Calculated properties

We ran B3LYP-D4/C-PCM with 12 explicit outer waters on aqueous [InCl3(H2O)3] (octahedral, singlet) and found that its mean bond length from In to Cl is 2.504 Å, its mean bond length from In to water is 2.271 Å, its number of hydrogen bonds donated to the outer waters is 6 and its number of hydrogen bonds accepted from the outer waters is 6.